{"formula": "orthorhombic AlPdEr", "sg": "Pnma", "xc": "r²SCAN", "reflectance (450 nm) [%]": 56, "reflectance (550 nm) [%]": 60, "reflectance (633 nm) [%]": 59, "reflectance (650 nm) [%]": 60}
{"formula": "monoclinic TmTbK2O4", "sg": "P2/m", "xc": "r2SCAN shifted to the HSE06 gap", "remark": "4f levels left out", "onset of direct absorption at 1 per μm [eV]": 5.74, "calculated onset above band gap [eV]": 0.22, "onset of direct absorption at 10 per μm [eV]": 5.92, "direct absorption at 589 nm [per μm]": 0.00, "efficiency of an ideal solar cell 0.5 μm thick by direct absorption [%]": 0.0}
{"formula": "triclinic CrAgF6", "sg": "P-1", "xc": "r2SCAN+U+rVV10", "elastic constant (C11) [GPa]": 81.4, "elastic constant (C12) [GPa]": 18.7, "elastic constant (C13) [GPa]": 36.7, "elastic constant (C22) [GPa]": 55.1, "elastic constant (C23) [GPa]": 29.1, "elastic constant (C33) [GPa]": 75.4}
{"formula": "orthorhombic AuCuTa2", "sg": "Pmm2", "xc": "r²SCAN", "mean Bader charge (Ta) [e]": 0.65, "mean Bader charge (Cu) [e]": -0.27, "mean Bader charge (Au) [e]": -1.04}
{"formula": "rhombohedral ordered CaAs0.5P0.5", "sg": "R3m", "xc": "r2SCAN+rVV10 shifted to the HSE06 gap", "refractive index at long wavelengths": 2.88, "electronic permittivity": 8.31, "refractive index at 589 nm": 3.42, "birefringence at long wavelengths": 0.856, "birefringence at 589 nm": 1.726, "onset of direct absorption at 1 per μm [eV]": 1.19}
{"formula": "TiTaFe4", "sg": "P-3m1", "xc": "r²SCAN", "calculated band gap [eV]": 0.00}
{"formula": "monoclinic Sn4Au2La3", "sg": "C2/m", "xc": "r²SCAN", "mean Bader charge (La) [e]": 1.54, "mean Bader charge (Au) [e]": -1.24, "mean Bader charge (Sn) [e]": -0.54}
{"formula": "tetragonal Sc2Sb", "sg": "P4/nmm", "xc": "r²SCAN", "mean Bader basin volume (Sc) [Å³]": 15.2, "mean Bader basin volume (Sb) [Å³]": 39.3}
{"formula": "orthorhombic Rh4La2SrAs4", "sg": "Pmmm", "xc": "r²SCAN", "plasma frequency [eV]": 2.57, "rms Fermi velocity [×10⁵ m/s]": 3.46, "resistivity times mean free path [×10⁻¹⁶ Ω m²]": 28.5, "lowest plasma frequency [eV]": 1.82, "highest plasma frequency [eV]": 3.28, "resistivity times mean free path along best axis [×10⁻¹⁶ Ω m²]": 19.3}
{"formula": "cubic AlV6As", "sg": "Pm-3", "xc": "r²SCAN", "bulk modulus [GPa]": 186}
{"formula": "NaCo(SO4)F·2H2O", "sg": "P21/m", "xc": "r2SCAN+U", "net moment [μB/atom]": 0.00}
{"formula": "tetragonal GaCo2Sc", "sg": "P4/mmm", "xc": "r²SCAN", "states at the Fermi level per eV per atom of its element (Sc 3d)": 0.050, "states at the Fermi level per eV per atom of its element (Co 3d)": 0.057, "states at the Fermi level per eV per atom of its element (Ga 4s)": 0.003, "states at the Fermi level per eV per atom of its element (Ga 4p)": 0.011}
{"formula": "trigonal Nb2PuK3O9", "sg": "P-3m1", "xc": "r²SCAN", "electron density of states mass [m_e]": 25, "effective density of conduction states at 300 K [per cm³]": 3.2e+21, "distance to the next conduction band of its spin [eV]": 0.38, "hole mass [m_e]": 5.7, "hole density of states mass [m_e]": 7.0, "effective density of valence states at 300 K [per cm³]": 4.7e+20}
{"formula": "monoclinic TlSeO2F", "sg": "P2_1/m", "xc": "r2SCAN+rVV10", "electron mass (along a) [m_e]": 0.43, "electron mass (along b) [m_e]": 2.7, "electron mass (normal to the ab plane) [m_e]": 4.4}
{"formula": "WCrMn2Fe2Al2", "sg": "P-4m2", "xc": "r²SCAN", "plasma frequency [eV]": 2.64, "rms Fermi velocity [×10⁵ m/s]": 2.06, "resistivity times mean free path [×10⁻¹⁶ Ω m²]": 15.9, "lowest plasma frequency [eV]": 1.32, "highest plasma frequency [eV]": 3.10, "resistivity times mean free path along best axis [×10⁻¹⁶ Ω m²]": 11.9}
{"formula": "tetragonal Ag2Pt5Pd", "sg": "I4/mmm", "xc": "r²SCAN", "remark": "metallic, and in good metals electrons carry most of the heat", "bulk over shear modulus": 3.57, "longitudinal sound speed [km/s]": 4.00, "transverse sound speed [km/s]": 1.81, "mean sound speed [km/s]": 2.04, "Debye temperature [K]": 242, "minimum lattice thermal conductivity [W/(m K)]": 0.68}